DFT results

r²SCAN+rVV10 run on slab model of the monoclinic HfO2 (-101) surface (P21/c, free-standing, 8 cation layers), with 3 NH3 taken up on each face per 35 Å² cell (remark: not checked against measurements; the lowest empty level may be a vacuum state; some molecules are loosely bound and turn easily; sensitive to the arrangement of H; the k-mesh can miss a band edge) finished: electron affinity (face with the higher vacuum level) = 1.07 eV, electron affinity (face with the lower vacuum level) = 0.55 eV, theoretical band gap (counting any surface states) = 3.63 eV
r²SCAN+rVV10 run on freestanding ZrO2 membrane with (112) faces and 8 cation layers, derived from the tetragonal P42/nmc polymorph, indexed on a 3.6 × 3.6 × 5.2 Å cell, with 3 H2O taken up on each face per 37 Å² cell (remark: not checked against measurements; it may have no barrier to the lower form; some molecules are loosely bound and turn easily; sensitive to the arrangement of H; only metastable; the k-mesh can miss a band edge) finished: electron affinity (from the bulk band edge, mean of both faces) = 2.65 eV
r²SCAN+rVV10 run on a free-standing (100) film of 6 cation layers cut from antipolar orthorhombic (Pbca) Hf0.5Zr0.5O2, indexed on a 10.0 × 5.2 × 5.1 Å cell, Hf and Zr in alternate planes, at +3% biaxial strain, bare (remark: not checked against measurements; the k-mesh can miss a band edge) finished: electron affinity (from the bulk band edge, mean of both faces) = 3.65 eV